Calculations on Cs₂HgS₄Sn (space group C2/c, No. 15) with r²SCAN+rVV10 yield a crystallographic density Dx of 4.66 g/cm^3 and a signed distance to the hull of all other phases (positive above) of -11 meV per atom.
With r²SCAN+rVV10, we obtain for Cl₆GaTl (space group P1̄, No. 2) a crystallographic density Dx of 3.92 g/cm^3, a signed distance to the hull of all other phases (positive above) of 26 meV per atom and an E_coh of 2.78 eV atom⁻¹.
With r2SCAN, we obtain for Ga₃SiTc₂ (space group P4mm, No. 99) a crystallographic density Dx of 8.57 g/cm^3, a signed distance to the hull of all other phases (positive above) of 100 meV per atom, an E_coh of 4.57 eV atom⁻¹ and a D(EF) of 0.56 per eV per atom.
With r2SCAN, we obtain for C₃Pt₂V₄ (space group P3̄m1, No. 164) a crystallographic density Dx of 10.66 g/cm^3, a signed distance to the hull of all other phases (positive above) of 44 meV per atom, an E_coh of 6.43 eV atom⁻¹ and a D(EF) of 0.62 per eV per atom.